Crystal & System & Theory & Closest bonding distance of adsorbate H to surface Ga [Å] & Largest change in silicon-hydrogen bond length on adsorption [Å] & Largest-magnitude change in Si-Si bond length on adsorption (signed) [Å] \\
\hline
adsorbed Si$_2$H$_6$ on clean GaAs(110) & not dissociated, surface concentration 0.74E14 cm-2 & r2SCAN+rVV10 & 2.13 & 0.022 & 0.013 \\